First-principles data

compound; space group; method; volume [Å³/atom]
YSbS4; P2/m; r²SCAN+D3(BJ); 24